Simulation summary

With MS1, we obtain for Cd3HgTe4 in Pc (remark: doubtful: it includes the strain energy of another functional's geometry) a configurational energy (I-42m ordering taken as zero) of -0.521 meV/atom.